hybrid DFT (HSE06) run on w-AlN, O-for-N substitution neighboring a Zr-for-Al substitution, charge +1, spin 1/2, about Cs symmetry, nucleus: Al with 4 N at 1.87 to 1.90 Å, 3.3 Å from the atom with the most spin finished: e²qQ/h of ²⁷Al = -2.16 MHz, EFG asymmetry parameter η = 0.53, Voronoi spin population of the atom = 0.015 electrons, atomic s spin population ρ_s (PAW sphere) = 0.002 electrons, integrated p spin density inside the atomic PAW sphere = 0.003 electrons, d-projected spin magnetization within the atom's PAW sphere = 0.002 electrons
hybrid DFT (HSE06) run on α-Al2O3 [R-3c], Pd on Al's site, charge -1, spin 1, about C3 symmetry, nucleus: Al with 6 O at 1.84 to 2.01 Å, 2.8 Å from the atom with the most spin, mean of 3 alike finished: e²qQ/h of ²⁷Al = -1.69 MHz, EFG asymmetry parameter η = 0.59, Voronoi spin population of the atom = -0.003 electrons, atomic s spin population ρ_s (PAW sphere) = -0.001 electrons, integrated p spin density inside the atomic PAW sphere = -0.001 electrons, d-projected spin magnetization within the atom's PAW sphere = -0.001 electrons